| formula | space group | system | theory | defect formation energy [eV] |
|---|---|---|---|---|
| ScHfZr2N4 | P2/m | neutral Hf-on-Sc antisite, 32-atom cell, from the pure elements | DFT (r2SCAN) | 0.76 |